Q: What does r2SCAN give for the (101) Zn2SnGeP4 surface (I-4, #82) (terminated by half a plane of Zn over P)?
A: The mean surface energy is 1.03 J/m² and the mean tensile surface stress averaged over directions is 1.3 N/m.

Q: What does r2SCAN give for the (111) surface of SrLaRh4 (F-43m) (ending in half a plane of Rh over Sr and, on the other side, ending in half a plane of Rh over La)?
A: The mean surface energy is 1.38 J/m² and the mean tensile surface stress averaged over directions is 2.9 N/m.

Q: What does r2SCAN give for the (001) BaPdAuIn2 surface (P4/nmm, #129) (terminated by half a plane of Ba over In and, on the other side, terminated by half a plane of Ba over Au)?
A: The mean surface energy is 0.78 J/m² and the mean tensile surface stress averaged over directions is 0.4 N/m.

Task: estimate the r2SCAN result for the (0001) MnPdGe surface (P-62m, #189) (terminated by Pd3Ge2 over Mn3Ge and, on the other side, terminated by Mn3Ge over Pd3Ge2).
Answer: mean surface energy 1.37 J/m² and mean tensile surface stress averaged over directions 0.3 N/m

Task: estimate the r2SCAN result for the (10-11) surface of SmIr3B2 (P6/mmm) (ending in Ir over B and, on the other side, ending in B over SmIr2).
Answer: mean surface energy 1.85 J/m² and mean tensile surface stress averaged over directions 0.3 N/m

Task: estimate the r2SCAN result for the (110) surface of Ni5Pt3 (Cmmm) (ending in 2 Ni over NiPt and, on the other side, ending in NiPt over NiPt and NiPt).
Answer: mean surface energy 2.18 J/m² and mean tensile surface stress averaged over directions 1.4 N/m

Task: estimate the r2SCAN result for the (10-11) surface of PdPt3Cu2 (P-3m1) (ending in 3 Pt over PdCu2 and, on the other side, ending in PdCu2 over 3 Pt).
Answer: mean surface energy 2.04 J/m² and mean tensile surface stress averaged over directions 1.5 N/m

Q: What does r2SCAN give for the (110) surface of A15 Ta3Au (Pm-3n) (ending in Au over Ta and, on the other side, ending in Ta over Ta and Ta)?
A: The mean surface energy is 2.70 J/m² and the mean tensile surface stress averaged over directions is 2.3 N/m.

Q: What does r2SCAN give for the (30-2) surface of La4IrO7 (C2/m) (ending in LaO3 (out of La2IrO7) over La, La2IrO5 (out of La2IrO7) and La and, on the other side, ending in 2 O (out of La2IrO7) over La, LaIrO4 (out of La2IrO7) and La)?
A: The mean surface energy is 0.99 J/m² and the mean tensile surface stress averaged over directions is 1.7 N/m.

Task: estimate the r2SCAN result for the (21-30) Y6Ni20P13 surface (P-6, #174) (terminated by Y over Ni, Y and P and, on the other side, terminated by YNiP over NiP and P).
Answer: mean surface energy 1.82 J/m² and mean tensile surface stress averaged over directions 0.5 N/m

Q: What does r2SCAN give for the (001) Dy2CoGa8 surface (P4/mmm, #123) (terminated by 2 Ga over DyGa and, on the other side, terminated by DyGa over 2 Ga)?
A: The mean surface energy is 0.86 J/m² and the mean tensile surface stress averaged over directions is 1.7 N/m.

Q: What does r²SCAN+rVV10 give for the (10-2) YAlSe3 surface (Pm, #6) (terminated by Se over Y and Se and, on the other side, terminated by Se over Al and Se)?
A: The mean surface energy is 0.53 J/m² and the mean tensile surface stress averaged over directions is -0.1 N/m.